DFT-LDA run on YMo2Si2C (P4/mmm), neutral Y-site vacancy, 48 atoms per supercell, pure elements as reference (remark: doubtful: it includes the strain energy of another functional's geometry) finished: defect formation energy = 5.05 eV
hybrid DFT (HSE06) run on SnSi3CGe3 (Pmm2), neutral Ge-on-Sn antisite, 32-atom cell finished: density of states within about 0.4 eV of the Fermi level = 0.085 states/eV per atom
MACE-MPA-0 (machine-learned potential) run on ordered Hf0.5Zr0.5O2 (I4_1md), Ti substituting for Hf, 1 of 4 replaced finished: substitution energy = 1.88 eV
rSCAN run on intermetallic Pt2Al3 (P-3m1), Ru substituting for Pt, 1 of 18 replaced (remark: doubtful: it includes the strain energy of another functional's geometry) finished: substitution energy = 1.34 eV
DFT (r2SCAN) run on hafnium nickel silicide (HfNi2Si2) (I4/mmm), Sn substituting for Si, 1 of 10 replaced finished: density of states within about 0.4 eV of the Fermi level = 0.524 states/eV per atom
hybrid DFT (HSE06) run on barium titanium manganese oxide (Ba3Ti2MnO9) (P-3m1), neutral Mn on the Ti site, 45 atoms per supercell, pure elements as reference (remark: doubtful: it includes the strain energy of another functional's geometry) finished: defect formation energy = 5.20 eV
PET-OMAD-S+D3(BJ) (machine-learned potential) run on beryllium cadmium selenide (BeCd4Se5) (I-4) finished: bulk modulus = 60 GPa
vdW-DF-cx run on intermetallic CaMgNi2In4 (Amm2), Ba substituting for Ca, 1 of 4 replaced (remark: doubtful: it includes the strain energy of another functional's geometry) finished: substitution energy = 0.50 eV
hybrid DFT (HSE06) run on intermetallic WCr(0 0 1) slab (P4/nmm), 18.0 Å thick film finished: work function = 4.35 eV
hybrid DFT (HSE06) run on intermetallic AgIn12Bi6(10-11) slab (R-3), 16.2 Å thick film finished: theoretical band gap = 0.00 eV
HSE12s run on vanadium arsenide (V5As3) (C2/c), Ge substituting for As (next to 2 As and 8 V), 1 of 12 replaced (remark: doubtful: the average over energy may be far from the value at the Fermi level itself, and can even change the other way) finished: density of states within about 0.4 eV of the Fermi level = 0.399 states/eV per atom
r2SCAN+D3(BJ) run on TaVMo2S6Se2 (Pm) finished: density of states within about 0.4 eV of the Fermi level = 0.184 states/eV per atom, spin polarisation near the Fermi level = -47.09 %, largest spin moment on one atom = 1.313 μB, energy of mixing from TaMoS3Se and VMoS3Se in the R3m structure = -7.168 meV/atom
MVS run on NdOBr(1 0 0) slab (P4/nmm), 4.0 Å thick film finished: electron affinity = 4.29 eV
hybrid DFT (HSE06) run on In5Bi (R32), (10-10) surface, 6.6 Å film (remark: doubtful: the cells may differ in a second way, such as a distortion that only some of them made, so their differences needn't come from the stated change) finished: work function = 3.93 eV
DFT (r2SCAN) run on silver bismuth antimonide (Ag4BiSb) (F-43m), Sn substituting for Bi, 1 of 4 replaced (remark: doubtful) finished: density of states within about 0.4 eV of the Fermi level = 0.371 states/eV per atom
r2SCAN+D4 run on Ca4BiTe2Br (Cccm) finished: hole mass (harmonic mean over directions) = 0.320 m_e, median energy of the optical transitions = 4.583 eV